In3NP2 in P3m1
functional: DFT-HSE06
computed energy band gap: 0.00 eV